We ran DFT-HSE06 on RaSrMgMoO6 (F-43m) (remark: doubtful) and found that its m_h* (harmonic average over directions) is 1.669 m0.
We ran MVS on CaSr5As4 (P-3m1) and found that its m_h* (harmonic average over directions) is 0.467 m0.